RaSnSe2S (Pnma) by HSE -> theoretical smallest direct gap 1.42 eV
AgF7V (C2) by r2SCAN+U -> theoretical band gap 1.05 eV
TlCuOF (I212121) by r2SCAN+rVV10 -> magnetic moment per atom 0.25 μB/atom
F3Fe (Immm) by r2SCAN+U -> density 2.78 g/cm3, signed distance to the hull of all other phases (positive above) 366 meV/atom; vs experiment: F3Fe (R-3c): density = 3.52 g/cm³ (293 K)
RbLiFe2O4 (P21) by r²SCAN -> E(lowest non-altermagnetic order) − E(lowest altermagnetic order) 84.6 meV per magnetic atom, average altermagnetic (AM) splitting of opposite-spin bands 0.016 eV, maximum altermagnetic spin splitting 0.10 eV
CrVMo2O6 (R-3) by r2SCAN+U -> largest atomic magnetic moment 2.42 μB, magnetic polarization J 0.00 T, energy advantage of parallel spin alignment over the best alternative arrangement -166 meV per magnetic atom
Na3TlBr4 (Pm-3m), (100) surface by r2SCAN+rVV10 -> depth of the valence band maximum below the vacuum level in semilocal DFT 4.04 eV, E_vac − E_CBM (semilocal DFT) 1.93 eV
skutterudite As12CeFe4, NM calculation by r²SCAN -> formation energy from the elements -0.34 eV per atom
Cr2NiB2 (Immm), no spin by r²SCAN -> formation energy from the elements -0.29 eV per atom
RbCo2O4 (P21/m) by r²SCAN (remark: the magnetic order is undecided) -> largest atomic magnetic moment 0.41 μB, magnetic polarization J 0.13 T, unsigned degree of spin polarisation at E_F 100 %, energy advantage of parallel spin alignment over the best alternative arrangement 0.0 meV per magnetic atom
O2Zr (I4/mmm) by GGA-PBE -> density 3.03 g/cm3, signed distance to the hull of all other phases (positive above) 124 meV/atom, cohesive energy of the solid 7.44 eV per atom; vs experiment: O2Zr (phase not stated): density = 6.1 g/cm³ (ceramic, approximate value), cohesive energy = 7.573 eV per atom (heats of formation)
VWN2 (P63/mmc) by r²SCAN -> largest atomic magnetic moment 1.55 μB, magnetic polarization J 0.00 T, unsigned degree of spin polarisation at E_F 0.0 %, energy advantage of parallel spin alignment over the best alternative arrangement -194 meV per magnetic atom
LiLuO2 (Pmmn) by PBE0 -> magnetic moment per atom 0.00 μB/atom
CaMn2O6Pt (Cmmm) by r2SCAN+U (remark: the magnetic order is undecided) -> largest atomic magnetic moment 2.92 μB, magnetic polarization J 0.65 T, unsigned degree of spin polarisation at E_F 56 %, energy advantage of parallel spin alignment over the best alternative arrangement 3.7 meV per magnetic atom
Li2SrMgP2 (P2/m) by r²SCAN -> atomic volume 19.4 Å^3/atom
CaIrSb (Pnma) by r²SCAN -> magnetic moment per atom 0.00 μB/atom
CdCuO6V2 (Immm) by r²SCAN -> largest atomic magnetic moment 0.75 μB, magnetic polarization J 0.12 T, unsigned degree of spin polarisation at E_F 100 %
Ba2F7Y (P21) by r²SCAN -> magnetic moment per atom 0.00 μB/atom
Ba2BiSbO6 (R-3) by HSE -> theoretical smallest direct gap 3.98 eV
LiO4TlZn2 (I-42m) by r²SCAN -> atomic volume 12.7 Å^3/atom
GdH3O3 (P63/m), U: 5, valence: 3 by r2SCAN+U, with Gd³⁺ and U = 5 eV -> r2SCAN+U energy of the highest occupied 4f state -4.4 eV, position of the lowest unoccupied 4f level (r2SCAN+U) 7.2 eV
Na2MnO3 (C2/m) by r2SCAN+U -> formation energy from the elements -1.94 eV per atom
GaLi2Mg (Fm-3m) by r²SCAN -> theoretical band gap 0.00 eV
BeCl4INa3 (P4/nmm) by GGA-PBE -> formation energy from the elements -1.59 eV per atom